Calculated properties

Task: estimate the MACE-MPA-0 (machine-learned potential) result for tetragonal Fe7Ir [I4/mmm].
Answer: volume 12 A^3/atom

Q: What does PBEsol give for the (010) surface of ScInGa2N4 [C2/m] (4.7 Å film)?
A: The workfunction is 4.4 eV.

Task: estimate the r²SCAN+SOC result for a (110)-oriented surface of tetragonal Co4Zn [I4/m] (3.9 Å slab).
Answer: DOS within ~0.2 eV of EF 0.789 states/eV per atom, maximum atom-resolved spin moment 1.998 μB and largest absolute orbital contribution to an atom's magnetic moment 0.077 μB

Task: estimate the r2SCAN result for P substituting for Se in Pb2CdS2Se [P1] (1 in 5).
Answer: a-axis lattice constant 4.210 Å, length of lattice vector b 4.330 Å, c 9.106 Å, avg. dopant–NN distance (6 neighbors) 2.899 Å and relative change in mean atomic volume -2.721 %

Task: estimate the HSE06 result for a (100)-oriented surface of tetragonal RbNaSe [P4/nmm] (4.8 Å slab).
Answer: E_vac − E_VBM 3.2 eV

Q: What does LDA give for a (100)-oriented surface of tetragonal La2SbO2 [I4/mmm] (8.0 Å slab) (remark: doubtful)?
A: The DOS within ~0.2 eV of EF is 0.235 states/eV per atom.

Task: estimate the r2SCAN result for a neutral Ni-on-La antisite in La2NiTiO6 [R-3] (30-atom cell) (remark: not the ground state).
Answer: calculated maximum bandgap in the neighbourhood of the Fermi energy 1.890 eV and calculated E_gap (HOMO-LUMO) 0.000 eV

Task: estimate the vdW-DF-cx result for Al substituting for Ge (site 3 of 3) in Ge3Bi2Te6 [P1] (1 in 9).
Answer: DOS within ~0.4 eV of EF 0.227 states/eV per atom